interstitial H near the interface of SiO2 on Si0.5Ge0.5(001) strained to Si, 2.1 Å into the Si0.5Ge0.5 from interface 1, bonded to 2 Si at charge +1, bonded to 1 Si at charge -1
functional: TASK
remark: one site in one model; shallow levels aren't counted; its depth differs with its charge
stable charge with the Fermi level at the VBM of Si0.5Ge0.5: 1 e
stable charge with the Fermi level at the CBM of Si0.5Ge0.5: -1 e

V_Si near the fully strained Si0.5Ge0.5/Si(001) heterointerface, depth 0.7 Å in Si (interface 1), 1 Ge + 3 Si coordination
functional: TASK
remark: one site in one model; shallow levels aren't counted; the defect moves or rebonds away from this site
stable charge with the Fermi level at the VBM of Si0.5Ge0.5: -1 e
stable charge with the Fermi level at the CBM of Si0.5Ge0.5: -2 e